Simulation summary

[the Bethe-Salpeter equation (on r2SCAN's bands)] orthorhombic ZrPbO4 (No. 65): BSE binding energy of the lowest singlet exciton = 0.149 eV, offset above S_1 of the lowest singlet exciton that is not optically dark = 149 meV